Computed values

Formula & Space group & Case & Functional & Remark & Result & expt. \\
\hline
Ti3Ir & Immm & - & DFT-HSE06 & - & computed band gap 0.00 eV & Ti3Ir (A15, Pm-3n): band gap 0 eV (a metal, no gap) \\
MgAg5Bi2Se8 & I-4m2 & distant dopant pair & rev-vdW-DF2 & - & DOS within ~0.4 eV of E_F 0.533 states/eV per atom & - \\
Hf2VN3 & P-3m1 & Ti substituting for V, 1 in 4 & DFT-r2SCAN & doubtful & substitution energy -1.75 eV & - \\
monoclinic Lu2O3 & C2/m & - & DFT-HSE06 & - & length of lattice vector a 13.79 angstrom; length of lattice vector b 3.399 angstrom; lattice parameter c 8.439 angstrom & - \\